We ran CCSD(T)//ωB97X-D3(BJ) on the BH⁺ + NH2 + 2e⁻ channel in electron ionization of gas-phase BH(NH2) (remark: not checked against measurements) and found that its E_th (thermochemical, 0 K) is 14.67 eV. When single K atom on freestanding 1H-WS2 monolayer with two adjacent S vacancies in the top S layer (binding site reached from above the sheet) is calculated with r2SCAN+rVV10, the Bader effective charge of K, positive for electron loss is 0.88 e, the Hirshfeld spin moment of K is 0.01 μ_B, the net spin magnetization is 1 μ_B, the shortest K–S distance d_min is 3.35 angstrom and the shortest K–W distance d_min is 3.71 angstrom.